First-principles data

We ran PBE on Al3As4In (R3m) ((0001) plane strained biaxially by +1.6%) and found that its CBM effective mass is 0.06 m_e. We ran PET-OMat-S (machine-learned potential) on AlIn2P2Sb (I4mm) and found that its lowest optical phonon frequency at Γ (imaginary shown as negative) is 38.50 cm^-1.